Computed values

DFT-PBEsol run on ScTi₄Al₅ [No. 123], lattice fixed to that of ScTi₄In₅ finished: electron spin polarization in an energy window around E_F = 7.40 %
DFT (LDA) run on Ca₂MnCl₆ [No. 148] (remark: doubtful) finished: directional harmonic mean hole mass ⟨1/m_h*⟩⁻¹ = 3.986 m0
DFT-HSE06 run on Hf3S [P6322] finished: computed energy band gap = 0.00 eV
r2SCAN+D3(BJ)-ATM run on C₁₈H₁₈Br₂N₂O₂ [No. 2], under 1 GPa (remark: doubtful) finished: average electron effective mass = 2.69 m0
DFT-PBEsol run on ZrCrGaC [No. 156] finished: volume per atom = 13.7 Å³/atom
DFT-PBEsol run on SnGeSi₄ [No. 156] finished: volume per atom = 22.6 Å³/atom
HSE12 run on ScCrW₄ [No. 8] finished: electronic density of states near the Fermi level (within about 0.2 eV) = 0.495 states/eV per atom
DFT-PBEsol run on AgHg2GaTe4 [I-4] finished: computed energy band gap = 0.00 eV